DFT results

Q: What does PBEsol+SOC give for CrFeCoPb in F-43m, No. 216?
A: The density of states within about 0.2 eV of the Fermi level is 0.946 states/eV per atom, the largest spin moment on one atom is 2.381 μB and the largest orbital moment on one atom, in size is 0.057 μB.

Q: What does DFT-r2SCAN give for Ti2NbAl3 in Cmmm?
A: The density of states within about 0.2 eV of the Fermi level is 0.615 states/eV per atom.